{"compound": "Ru₃GaAl₂", "space_group": "Cmmm", "method": "DFT-r2SCAN", "reflectance (λ = 450 nm) [%]": 38, "reflectance (λ = 550 nm) [%]": 23, "reflectance (λ = 633 nm) [%]": 56, "reflectance (λ = 650 nm) [%]": 65}
{"compound": "La₄Mg₇Si₆", "space_group": "C2/m", "method": "DFT-r2SCAN", "atomic volume [Å3/atom]": 23.4}
{"compound": "Ca6Ga2Sb", "space_group": "Immm", "method": "DFT-r2SCAN", "average Ca Bader charge [e]": 1.21, "average Ga Bader charge [e]": -2.26, "average Sb Bader charge [e]": -2.23}
{"compound": "Ba₇Sc₇F₃₄", "space_group": "C2/m", "method": "r2SCAN shifted to the HSE06 gap", "static index of refraction (electronic only)": 1.96, "optical dielectric constant": 3.85, "real part of the complex refractive index at 589 nm": 1.47, "long-wavelength refractive-index anisotropy": 0.734, "Δn(589 nm)": 0.163, "threshold energy for direct absorption of 1 per micrometer [eV]": 0.66}